DFT-r2SCAN gives the (010) surface plane of ordered Hf0.25Ti0.75Si (Pmc2_1, #26) (d_slab = 10.1 Å) a computed band gap of 0.00 eV. DFT-HSE06 gives the (001) surface of Zr3Al2O (P4132) (3.7 Å film) a computed band gap of 0.00 eV. DFT-PBEsol predicts that the (110) surface plane of Sc3Ru2Ga (P4/mmm, #123) (d_slab = 9.1 Å) has a computed band gap of 0.00 eV. DFT-HSE06 gives Lu6In2S11O (P1, #1) a computed band gap of 2.81 eV.